DFT results

According to HSEsol, Sn2Cu3NaO6 (C2/m, monoclinic) has an average volume per atom of 13 Å³ per atom.